| formula | case | functional | remark | result |
|---|---|---|---|---|
| hydroxylated anatase TiO2(001), with 4.7 terminal OH per nm² | Ti atom (in C12H21O2Ti; bonded to 2 O and 5 C, and to O of the surface) of the adsorbed product of the step O-H* + Ti(C5Me5)(OMe)3 → O-Ti(C5Me5)(OMe)2* + MeOH, coverage 0.78 per nm² | HSE06 ΔSCF on r2SCAN+rVV10 geometries | not checked against measurements; the real surface's full reconstruction is left out; the product may have lower forms; less sure for a transition metal in a compound | core-level Ti 2p3/2 binding-energy shift (relative to Ti bonded to 3 O and 5 C in gaseous Ti(C5Me5)(OMe)3) 0.49 eV |
| bare C54-TiSi2(001) | surface Ti atom (bonded to 8 Si, and to Si and Br of the adsorbate; level with the adsorbate-free surface's top heavy atom; one of 2 alike) beside reacted SiBr4 (split into Br2Si (on Si and Ti) and 2 × Br (on Ti)), coverage 0.64 per nm² | RPBE ΔSCF on r2SCAN+rVV10 geometries | its lab check passed, but had no case like this; the thin slab distorts; the surface is metastable, as it has a lower form; other products may be lower | Ti 2p3/2 relative binding energy (substrate line set to zero) 0.40 eV |
| Ir(111), with a quarter layer of O in fcc hollows (2×2) | Ti atom (bonded to 4 I, and to O and 2 Ir of the surface) of intact adsorbed TiI4, coverage 0.98 per nm² | r2SCAN ΔSCF on r2SCAN+rVV10 geometries | not checked against measurements; at best metastable, as a reacted form is lower; a bond of the surface opens; less sure for a transition metal in a compound | core-level Ti 2p3/2 binding-energy shift (relative to Ti bonded to 4 I in gaseous titanium tetraiodide, after adding the adsorbate-free surface's work function) -2.64 eV; initial-state part of the Ti 2p3/2 shift (relative to Ti bonded to 4 I in gaseous titanium tetraiodide, after adding the adsorbate-free surface's work function) -0.37 eV; final-state (screening) part of the Ti 2p3/2 shift (relative to Ti bonded to 4 I in gaseous titanium tetraiodide, after adding the adsorbate-free surface's work function) -2.27 eV |
| Cl-covered Si(100)-p(2×1) with all dimers doubly occupied (one Cl per dimer Si) | Ti atom (in I3Ti; bonded to 3 I, and to Cl of the surface) of reacted TiI4 (split into ClI3Ti (with Cl from the slab, with no bond to the surface) and I (on Si)), coverage 0.85 per nm² | r2SCAN ΔSCF on r2SCAN+rVV10 geometries | not checked against measurements; other products may be lower; less sure, as electrons probably drifted into a level that the hole pulls down; less sure for a transition metal in a compound | core-level Ti 2p3/2 binding-energy shift (relative to Ti bonded to 4 I in gaseous titanium tetraiodide) -0.65 eV; final-state (screening) part of the Ti 2p3/2 shift (relative to Ti bonded to 4 I in gaseous titanium tetraiodide) -0.94 eV |
| clean TiN(100) surface | surface Ti atom (bonded to H and 5 N; 0.1 Å below the adsorbate-free surface's top heavy atom) beside intact adsorbed AlHMe2, coverage 0.86 per nm² | r2SCAN ΔSCF on r2SCAN+rVV10 geometries | its lab check passed, but had no case like this | Ti 2p3/2 relative binding energy (substrate line set to zero) 0.01 eV; initial-state contribution to the Ti 2p3/2 core-level shift relative to the substrate peak 0.04 eV; ΔBE_final(Ti 2p3/2) vs. substrate peak -0.03 eV |
| (0001)-oriented AlN with three-quarters of a monolayer of fluorine atoms, referenced to the topmost aluminum layer | Ti atom (bonded to 4 Cl, and to 2 F of the surface) of intact adsorbed TiCl4, coverage 1.00 per nm² | HSE06 ΔSCF on r2SCAN+rVV10 geometries | not checked against measurements; the slab has an unscreened polarization field; a bond of the surface opens; less sure, as electrons probably drifted into a level that the hole pulls down; less sure for a transition metal in a compound | Ti 2p3/2 CLS relative to Ti coordinated to 4 Cl in an isolated TiCl<sub>4</sub> molecule 0.13 eV |
| hydroxylated bixbyite In<sub>2</sub>O<sub>3</sub>(111) surface with 3.4 bridging OH groups per nm² | Ti atom (in C9H21O3Ti; bonded to 3 O, and to O of the surface) of the adsorbed product of the step O-H* + Ti(OiPr)4 → O-Ti(OiPr)3* + iPrOH, coverage 0.56 per nm² | r2SCAN ΔSCF on r2SCAN+rVV10 geometries | not checked against measurements; the product may have lower forms; less sure for a transition metal in a compound | core-level Ti 2p3/2 binding-energy shift (relative to Ti bonded to 4 O in gaseous Ti(OiPr)4) -0.85 eV; initial-state part of the Ti 2p3/2 shift (relative to Ti bonded to 4 O in gaseous Ti(OiPr)4) 0.07 eV; final-state (screening) part of the Ti 2p3/2 shift (relative to Ti bonded to 4 O in gaseous Ti(OiPr)4) -0.92 eV |
| Mo(110) (clean surface) | Ti atom (bonded to 4 O, and to 2 Mo of the surface) of intact adsorbed Ti(OMe)4, coverage 0.89 per nm² | RPBE ΔSCF on r2SCAN+rVV10 geometries | not checked against measurements; less sure for a transition metal in a compound | core-level Ti 2p3/2 binding-energy shift (relative to Ti bonded to 4 O in gaseous Ti(OMe)4, after adding the adsorbate-free surface's work function) -3.35 eV |
| hydroxyl-covered hexagonal La<sub>2</sub>O<sub>3</sub>(0001) bearing 10.0 OH groups per square nanometer | Ti atom (in C6H18N3Ti; bonded to 3 N, and to 2 O of the surface) of the adsorbed product of the step O-H* + Ti(NMe2)4 → O-Ti(NMe2)3* + HNMe2, coverage 0.83 per nm² | PBEsol ΔSCF on r2SCAN+rVV10 geometries | not checked against measurements; one of several forms of this termination; the surface is metastable, as it has a lower form; the product may have lower forms; a little less sure, as it converged slowly; less sure for a transition metal in a compound | core-level Ti 2p3/2 binding-energy shift (relative to Ti bonded to 4 N in gaseous Ti(NMe2)4) -0.92 eV |
| bare Pt(111) | Ti atom (in Cl3Ti; bonded to 3 Cl, and to 3 Pt of the surface) of the adsorbed product of the step TiCl4 → TiCl3* + Cl*, coverage 0.94 per nm² | PBEsol ΔSCF on r2SCAN+rVV10 geometries | not checked against measurements; the program warned about the relaxation's electronic state; the product may have lower forms; less sure for a transition metal in a compound | E<sub>B</sub>(Ti 2p3/2) + Φ(adsorbate-free surface) − E<sub>B</sub>(Ti 2p3/2 of Ti bonded to 4 Cl in gas-phase TiCl<sub>4</sub>) -3.38 eV |
| bare monoclinic HfO2(001) | Ti atom (bonded to 4 Cl, and to O of the surface) of intact adsorbed TiCl4, coverage 0.95 per nm² | PBEsol ΔSCF on r2SCAN+rVV10 geometries | not checked against measurements; the surface is metastable, as it has a lower form; at best metastable, as a reacted form is lower; less sure, as electrons probably drifted into a level that the hole pulls down; less sure for a transition metal in a compound | Ti 2p3/2 CLS relative to Ti coordinated to 4 Cl in an isolated TiCl<sub>4</sub> molecule -1.49 eV |